Computed values

Within r²SCAN, Pb4PdMg8 (space group Pm-3m, no. 221) is found to have a mass per unit volume of 5.87 g/cm^3, an energy relative to competing phases of 53 meV/atom, an E_coh of 2.43 eV per atom and a total DOS at the Fermi energy of 0.26 per eV per atom. BiPbMg3Li (space group Pmm2, no. 25) was studied in r²SCAN, where its mass per unit volume equals 5.20 g/cm^3 and its E_coh equals 2.30 eV per atom. RbSi3As3 (space group P2/m) was studied in r²SCAN, where its mass per unit volume equals 3.34 g/cm^3 and its E_coh equals 3.66 eV per atom. Within r²SCAN, PdBa8Te5O24 (space group R3m, no. 160) is found to have a mass per unit volume of 6.41 g/cm^3, an energy relative to competing phases of 30 meV/atom and an E_coh of 4.70 eV per atom. Tl3PS4 (space group P-1, no. 2) was studied in r²SCAN+rVV10, where its mass per unit volume equals 6.23 g/cm^3, its energy relative to competing phases equals 13 meV/atom and its E_coh equals 3.36 eV per atom. When Tl3PS4 (K3PS4 type, Pnma) is measured, the density is 6.04 g/cm³ (X-ray density, X-ray diffraction). K3P (space group P-3c1) was studied in r²SCAN, where its mass per unit volume equals 1.76 g/cm^3, its energy relative to competing phases equals -48 meV/atom and its E_coh equals 1.84 eV per atom. Li3B2Cl9 (space group C2, no. 5) was studied in r²SCAN+rVV10, where its mass per unit volume equals 2.04 g/cm^3, its energy relative to competing phases equals 80 meV/atom and its E_coh equals 3.59 eV per atom. ReMn2 (space group Cmcm) was studied in GGA-PBE, where its mass per unit volume equals 13.42 g/cm^3, its E_coh equals 5.14 eV per atom and its total DOS at the Fermi energy equals 1.28 per eV per atom.